Calculated properties

| Compound | Space group | Case | Functional | Remark | Result |
|---|---|---|---|---|---|
| InGaZnO<sub>4</sub> (amorphous, low density, 5.24 g/cm³) | - | O atom (bonded to 2 In and 2 Zn; 3.26 Å from the defect) at interstitial H (charge -1; as a hydroxyl; nearest metals Zn at 2.7 Å, In at 2.8 Å, Ga at 2.8 Å, In at 3.0 Å and Zn at 3.1 Å) | r²SCAN | such values missed their lab check; a learned potential made the glass; metals trap two of the electrons, and in HSE06 such forms are almost never as stable as charge +1; includes a lasting rearrangement of the glass | quadrupole coupling C_Q of ¹⁷O 1.35 MHz; field-gradient asymmetry η 0.64 |
| otherwise H-passivated Si(001)-(2×1) surface | - | band of the symmetric B-H stretch of BH2 bonded to Ge and Si (one mode per cell) at the reacting site after the step BH3(g) → BH2* + H* (at the two atoms of one dimer (bare Si and bare Ge)), cell area 2.4 nm² | PBEsol | not checked against measurements; the product may have lower forms | infrared intensity (per cell, field normal to the surface) 12 km/mol |
| 5-layer stack of BN in Ab Ca Ac Ca Ab stacking | - | atomic planes listed from the bottom, A/B/C for anions and a/b/c for cations | r2SCAN+rVV10 | not checked against measurements | conduction band minimum relative to the vacuum above (at M) -1.091 eV; share of the conduction band minimum on layer 1 from the bottom 7 %; share of the conduction band minimum on layer 2 from the bottom 24 %; share of the conduction band minimum on layer 3 from the bottom 38 %; share of the conduction band minimum on layer 4 from the bottom 24 %; share of the conduction band minimum on layer 5 from the bottom 7 % |
| polar orthorhombic ZrO<sub>2</sub> | - | interstitial As (As<sub>i</sub>) | r²SCAN | this charge state isn't settled | Bader charge of the As atom (defect charge +5) 2.88 e; Bader charge of the As atom (defect charge +3) 1.84 e; Bader charge of the As atom (defect charge +1) 0.78 e |
| aqueous conversion of [Ni(NH3)4(H2O)2]²⁺ (octahedral, triplet) to [Ni(NH3)4]²⁺ (square planar, singlet) | - | balanced with H2O(l) | ωB97M-V/SMD//B3LYP-D4 with no outer waters | not checked against measurements | standard Gibbs energy change at 25 °C 52.1 kJ/mol |
| SiC | P63mc | C on Si's site at the single Shockley stacking fault (4,2) on (0001), 6H polytype, Zhdanov numbers counted towards the Si face, charge 0 | r²SCAN | not checked against measurements | segregation energy (on the site nearest the fault plane, negative if bound) 0.027 eV; segregation energy (on the lowest site near the fault, negative if bound) 0.009 eV |
| CNH* → CN* + H* on Ru/Si-terminated RuSi(110) with the CsCl structure | - | - | harmonic transition-state theory on r2SCAN+rVV10//rev-vdW-DF2 | the same calculation in rev-vdW-DF2 missed its lab check on barriers | log10 of the forward rate constant in s⁻¹ (200 °C) -0.4; log10 of the forward rate constant in s⁻¹ (300 °C) 1.8; log10 of the forward rate constant in s⁻¹ (400 °C) 3.4; log10 of the backward rate constant in s⁻¹ (300 °C, per site at unit coverages) 5.1 |
| Pb at the Σ7 (321)[-111] symmetric tilt grain boundary in fcc Al | - | one solute atom per 1.19 nm² | r²SCAN | not checked against measurements | free-surface segregation energy from a substitutional site in bulk Al (negative if bound) (solute left where the cleavage finds it) -1.94 eV |